amorphous indium gallium zinc oxide with an atomic ratio of In:Ga:Zn = 3:2:1, Ga atom (bonded to 5 O; 4.00 Å from the defect) at interstitial H (charge -1; as a hydroxyl; nearest metals Ga at 2.4 Å, In at 2.5 Å, In at 2.8 Å, In at 3.0 Å and In at 3.6 Å) | r2SCAN (remark: such values missed their lab check; a learned potential made the glass; it may ionize in a larger cell; metals trap two of the electrons, and in HSE06 such forms are almost never as stable as charge +1) | quadrupole coupling C_Q of ⁷¹Ga: 23.3 MHz | field-gradient asymmetry η: 0.89
Hdmap adsorbed on Al-terminated NiAl(100), Hdmap: 1-dimethylamino-2-propanol | optB88-vdW//rev-vdW-DF2 (remark: the same calculation in rev-vdW-DF2 missed its lab check on binding energies) | harmonic free energy of adsorption at 10 Pa (200 °C): -0.24 eV | harmonic free energy of adsorption at 10 Pa (300 °C): 0.05 eV | harmonic free energy of adsorption at 10 Pa (400 °C): 0.34 eV